Within r2SCAN+rVV10, the reaction AsH2C(CH3)3(g) → AsHC(CH3)3* + H* (dissociative adsorption; AsHC(CH3)3 goes to the Ga atom and H to the As atom) at two bonded surface atoms (bare Ga and bare As) on GaAs(110) clean surface (lateral cell area of 1.35 nm²) is found to have an As–Ga distance for the bond formed in the reaction, in the product of 2.45 angstrom and a H–As distance for the bond formed in the reaction, in the product of 1.51 angstrom.